Simulation summary

TlI-type TlBr | rev-vdW-DF2 | total magnetic moment per atom 0.00 μ_B/atom
CaCdS2 [P4/mmm, #123] | hybrid DFT (HSE06) | total magnetic moment per atom 0.00 μ_B/atom
SbBr3 [R-3, #148] | HSE06+D3 | computed band-gap energy 3.40 eV
Zn3GaRhO6 [R3m] | hybrid DFT (HSE06) | computed min. direct gap 2.33 eV
LaGa2Al2 [I4/mmm] | DFT (r2SCAN) | density 5.44 g/cm3 | decomposition energy (negative if stable) -17 meV per atom | cohesive energy 3.91 eV per atom | N(EF) 0.45 per eV per atom
BaTh2Sb4Te2 [I4/mmm, #139] | r2SCAN+rVV10 | ΔEf -1.11 eV per atom
Lu2NiPd [R-3m] | DFT (r2SCAN) | total magnetic moment per atom 0.00 μ_B/atom
LiMgAs [Pnma] | HSE06+D3 | total magnetic moment per atom 0.00 μ_B/atom
Ba2OTe [P4/nmm, #129] | r2SCAN+rVV10 with independent particles and HSE06's gap, where absorption reaches 1 per μm | photon energy at α = 1 × 10⁴ cm⁻¹ 2.84 eV
LiTiPd2 [P4/mmm, #123] | DFT (r2SCAN) | computed band-gap energy 0.00 eV
Ca5Ga2As6 [Pbam, #55] | r2SCAN, of the electrons alone, at long wavelengths | n 3.229 | birefringence 0.228
La2MnPtO6 [R-3] | hybrid DFT (HSE06) | computed band-gap energy 2.47 eV